Simulation summary

When the initial uptake of MoCl5 after the inhibitor bis(dimethylamino)dimethylsilane (100 Pa; a layer with a one-molecule gap in each cell wherever it stays) on TiN(111) having a complete layer of O at the next N positions with H on one O in three, as against amorphous SiO₂ with 4.1 OH/nm² (precursor at 10 Pa) is calculated with transition-state theory on optB88-vdW//r2SCAN+rVV10 (no better than guessing on published processes) (remark: r2SCAN+rVV10 missed its lab check on sticking probabilities; first steps on ideal surfaces, not a film's selectivity; one patch of a glass that a learned potential made; the slab has a lower form; this approach missed its lab check on selectivity; uptake on oxidised TiN is rough), the log10 of the uptake rate on oxidised TiN over that on SiO2 (250 °C) is 4.1.